Simulation summary

LaHI₂, neutral La monovacancy in a sheet, 64-atom supercell by HSEsol => calculated largest eigenvalue gap in the neighborhood of the Fermi level 1.916 eV, calculated energy gap between occupied and unoccupied states 1.448 eV, cell spin magnetic moment 3 μ_B
LiSnAs in R3̄m, No. 166, (101̄1) surface, d_slab = 3.6 Å by GAM => ionization potential 3.7 eV
Hf2MoPd in P4/mmm by HISS => DOS within ~0.2 eV of E_F 0.493 states/eV per atom, mean Fermi speed 5.535 10⁵ m/s
SnZnSSe in P3m1, No. 156, two-dimensional crystal, 3 monolayers by HISS (remark: doubtful: the cells may differ in a second way, such as a distortion that only some of them made, so their differences needn't come from the stated change) => conduction-band effective mass 0.48 m_0